Simulation summary

Calculations on Cu1 Eu1 (space group Pm-3m) with r2SCAN yield a reflectivity at 450 nm of 46 %, a reflectivity at 550 nm of 42 %, a reflectivity at 633 nm of 33 % and a reflectivity at 650 nm of 32 %.
Calculations on Ba2 Ga1 Ir2 Sn3 (space group Cm) with r2SCAN yield a reflectivity at 450 nm of 38 %, a reflectivity at 550 nm of 40 %, a reflectivity at 633 nm of 46 % and a reflectivity at 650 nm of 48 %.
With r2SCAN, we obtain for Cu5 Ge1 Zn1 (space group Cmmm) a reflectivity at 450 nm of 53 %, a reflectivity at 550 nm of 66 %, a reflectivity at 633 nm of 77 % and a reflectivity at 650 nm of 78 %.
Calculations on LaInGa (space group Imma) with r2SCAN yield a reflectivity at 450 nm of 48 %, a reflectivity at 550 nm of 44 %, a reflectivity at 633 nm of 45 % and a reflectivity at 650 nm of 46 %.
With r2SCAN, we obtain for Sc2Ru5ZnB2 (space group P4/mbm) a reflectivity at 450 nm of 45 %, a reflectivity at 550 nm of 42 %, a reflectivity at 633 nm of 54 % and a reflectivity at 650 nm of 56 %.
Calculations on BaAuZn (space group Immm) with r2SCAN yield a reflectivity at 450 nm of 54 %, a reflectivity at 550 nm of 60 %, a reflectivity at 633 nm of 61 % and a reflectivity at 650 nm of 62 %.
Calculations on Ga1 Ge1 Pd6 Sr2 (space group C2/m) with r2SCAN yield a reflectivity at 450 nm of 54 %, a reflectivity at 550 nm of 50 %, a reflectivity at 633 nm of 49 % and a reflectivity at 650 nm of 49 %.
With r2SCAN, we obtain for Hf1 Pt2 Sn1 (space group Cmcm) a reflectivity at 450 nm of 48 %, a reflectivity at 550 nm of 51 %, a reflectivity at 633 nm of 51 % and a reflectivity at 650 nm of 51 %.
With r2SCAN, we obtain for Ag4 Cu1 Zn5 (space group P4/mmm) a reflectivity at 450 nm of 58 %, a reflectivity at 550 nm of 64 %, a reflectivity at 633 nm of 78 % and a reflectivity at 650 nm of 83 %.
With r2SCAN, we obtain for Co1 Ga5 Mg1 (space group P4/mmm) a reflectivity at 450 nm of 66 %, a reflectivity at 550 nm of 62 %, a reflectivity at 633 nm of 65 % and a reflectivity at 650 nm of 66 %.
Calculations on Ir2 Sb4 Sr3 (space group C2/m) with r2SCAN+rVV10 yield a reflectivity at 450 nm of 42 %, a reflectivity at 550 nm of 46 %, a reflectivity at 633 nm of 48 % and a reflectivity at 650 nm of 47 %.
Calculations on Au1 Sn1 Ti2 (space group P4/mmm) with r2SCAN yield a reflectivity at 450 nm of 45 %, a reflectivity at 550 nm of 49 %, a reflectivity at 633 nm of 49 % and a reflectivity at 650 nm of 49 %.
With r2SCAN, we obtain for Au1 La2 Pt3 Zn4 (space group P-4m2) a reflectivity at 450 nm of 48 %, a reflectivity at 550 nm of 49 %, a reflectivity at 633 nm of 61 % and a reflectivity at 650 nm of 62 %.
With r2SCAN, we obtain for Nb4Mo3Ir (space group Pmmm) a reflectivity at 450 nm of 56 %, a reflectivity at 550 nm of 64 %, a reflectivity at 633 nm of 68 % and a reflectivity at 650 nm of 69 %.
Calculations on BaMgIrSi (space group P4/nmm) with r2SCAN yield a reflectivity at 450 nm of 33 %, a reflectivity at 550 nm of 41 %, a reflectivity at 633 nm of 47 % and a reflectivity at 650 nm of 48 %.
Calculations on Mg3 Sn2 Sr1 (space group C2/m) with r2SCAN yield a reflectivity at 450 nm of 58 %, a reflectivity at 550 nm of 56 %, a reflectivity at 633 nm of 55 % and a reflectivity at 650 nm of 54 %.
With r2SCAN, we obtain for Pd9 Sb2 Ta1 (space group P4/mmm) a reflectivity at 450 nm of 54 %, a reflectivity at 550 nm of 60 %, a reflectivity at 633 nm of 62 % and a reflectivity at 650 nm of 62 %.
Calculations on Mg6Pd5In (space group Immm) with r2SCAN yield a reflectivity at 450 nm of 56 %, a reflectivity at 550 nm of 63 %, a reflectivity at 633 nm of 75 % and a reflectivity at 650 nm of 78 %.
With r2SCAN, we obtain for Nb3 Pt2 Rh3 (space group Pmmm) a reflectivity at 450 nm of 62 %, a reflectivity at 550 nm of 65 %, a reflectivity at 633 nm of 65 % and a reflectivity at 650 nm of 66 %.
Calculations on Sc1 Si2 Y2 (space group P4/mbm) with r2SCAN yield a reflectivity at 450 nm of 48 %, a reflectivity at 550 nm of 46 %, a reflectivity at 633 nm of 46 % and a reflectivity at 650 nm of 45 %.
Calculations on Nb7 S8 (space group P3m1) with r2SCAN yield a reflectivity at 450 nm of 48 %, a reflectivity at 550 nm of 48 %, a reflectivity at 633 nm of 47 % and a reflectivity at 650 nm of 47 %.
With r2SCAN+rVV10, we obtain for Sn1 Te5 Tl2 (space group I4/mcm) a reflectivity at 450 nm of 45 %, a reflectivity at 550 nm of 45 %, a reflectivity at 633 nm of 44 % and a reflectivity at 650 nm of 43 %.
With r2SCAN, we obtain for Co1 Ga4 Ni2 Sc1 (space group R-3m) a reflectivity at 450 nm of 45 %, a reflectivity at 550 nm of 48 %, a reflectivity at 633 nm of 51 % and a reflectivity at 650 nm of 51 %.
With r2SCAN, we obtain for Ag2 Au9 Sr3 (space group Immm) a reflectivity at 450 nm of 45 %, a reflectivity at 550 nm of 55 %, a reflectivity at 633 nm of 67 % and a reflectivity at 650 nm of 68 %.
With r2SCAN, we obtain for YScAgZn (space group F-43m) a reflectivity at 450 nm of 30 %, a reflectivity at 550 nm of 40 %, a reflectivity at 633 nm of 51 % and a reflectivity at 650 nm of 52 %.
With r2SCAN, we obtain for C1 Mg1 Zr2 (space group R-3m) a reflectivity at 450 nm of 41 %, a reflectivity at 550 nm of 54 %, a reflectivity at 633 nm of 54 % and a reflectivity at 650 nm of 55 %.
Calculations on Ga1 Ti5 Zn4 (space group P4/mmm) with r2SCAN yield a reflectivity at 450 nm of 49 %, a reflectivity at 550 nm of 50 %, a reflectivity at 633 nm of 52 % and a reflectivity at 650 nm of 52 %.
Calculations on Hf3 Pd1 Rh2 (space group P4/mmm) with r2SCAN yield a reflectivity at 450 nm of 26 %, a reflectivity at 550 nm of 48 %, a reflectivity at 633 nm of 56 % and a reflectivity at 650 nm of 59 %.
Calculations on Co1 Si1 Ta1 (space group Pnma) with r2SCAN yield a reflectivity at 450 nm of 50 %, a reflectivity at 550 nm of 52 %, a reflectivity at 633 nm of 52 % and a reflectivity at 650 nm of 52 %.
Calculations on Ga1 Mg1 Pt1 Zr1 (space group F-43m) with r2SCAN yield a reflectivity at 450 nm of 42 %, a reflectivity at 550 nm of 43 %, a reflectivity at 633 nm of 48 % and a reflectivity at 650 nm of 48 %.
Calculations on Au1 Hf1 Zr2 (space group P4/mmm) with r2SCAN yield a reflectivity at 450 nm of 53 %, a reflectivity at 550 nm of 65 %, a reflectivity at 633 nm of 65 % and a reflectivity at 650 nm of 64 %.
Calculations on Ge2 La3 Zn3 (space group Cmcm) with r2SCAN yield a reflectivity at 450 nm of 45 %, a reflectivity at 550 nm of 47 %, a reflectivity at 633 nm of 49 % and a reflectivity at 650 nm of 49 %.